Computed values

ωB97M-V//r²SCAN+rVV10 predicts that the ligand transfer O* + COCl2 → O-COCl* + Cl*, which hands Cl to a top Al atom (originally bonded to 3 O) on clean (0001)-oriented α-Al2O3 slab (1.37 nm² cell) (remark: not checked against measurements) has an adsorption energy before reaction (negative if bound) of -1.00 eV, a reaction energy (from the separated reactants to the product) of -2.46 eV and a reaction energy (from the separated reactants to the product, at the best site found) of -2.56 eV.